Compound	Theory	Remark	Result
film of RuAl(100) (Pm-3m) on MgO(100) (Fm-3m), lattice match 2	r2SCAN+rVV10	this method failed a lab check: work of separation	work of separation (WoS) 1.61 J/m²
R-3c LaAlO3(11-20) on F-43m InAs(110)	r2SCAN+rVV10	-	work of separation (WoS) 0.778 J/m²; shortest interatomic distance across the interface 2.17 angstrom; potential step due to the interface dipole -0.448 eV
film of LaYO3(110) (Pnma) on InGaO3(0001) (P63/mmc)	r2SCAN+rVV10	-	work of separation (WoS) 3.02 J/m²; shortest interatomic distance across the interface 1.82 angstrom; potential step due to the interface dipole -2.16 eV
film of Bi2Ir2O7(111) (Fd-3m) on Fe(111) (Im-3m)	r2SCAN+rVV10	-	work of separation (WoS) 2.80 J/m²; shortest interatomic distance across the interface 2.08 angstrom; interfacial contact potential 0.248 eV
film of BaZrO3(100) (Pm-3m) on CdSnP2(100) (I-42d), lattice match 2	r2SCAN+rVV10	-	work of separation (WoS) 0.582 J/m²; shortest interatomic distance across the interface 1.65 angstrom; potential step due to the interface dipole -1.00 eV
Pnma YCuS2(100) on F-43m ZnS(110)	r2SCAN+rVV10	-	work of separation (WoS) 0.285 J/m²; shortest interatomic distance across the interface 2.32 angstrom; potential step due to the interface dipole -0.0540 eV
Fm-3m KF(100) on Pnma GeSe(001)	r2SCAN+rVV10	-	work of separation (WoS) 0.136 J/m²; shortest interatomic distance across the interface 3.01 angstrom; potential step due to the interface dipole -0.687 eV
R-3m CdCN2(01-12) on P63mc CdS(10-10)	r2SCAN+rVV10	-	work of separation (WoS) 0.491 J/m²; shortest interatomic distance across the interface 2.38 angstrom; potential step due to the interface dipole -0.829 eV
film of Sr3SnO(110) (Pm-3m) on Sr2GeSe4(010) (Ama2)	r2SCAN+rVV10	this method failed a lab check: work of separation	work of separation (WoS) 1.21 J/m²
film of WN(0001) (P-6m2) on Sb2Te3(0001) (R-3m)	r2SCAN+rVV10	this method failed a lab check: work of separation	work of separation (WoS) 1.93 J/m²
Pm-3m YPd3(100) on Pm-3m VRh3(100)	r2SCAN+rVV10	-	work of separation (WoS) 4.16 J/m²; shortest interatomic distance across the interface 2.53 angstrom; interfacial contact potential -0.197 eV
V(110) on SrO(110) (rock salt structure)	r2SCAN+rVV10	this method failed a lab check: a work of adhesion's change between two substrates	interfacial cleavage energy 1.96 J/m²; adhesion work (no more than twice the surface energy of the metal) 1.96 J/m²; angle of contact 109 deg